DFT results

strontium dicarbide (SrC2) (I4/mmm), on the lattice of CaC2 | r²SCAN | calculated electronic band gap 1.33 eV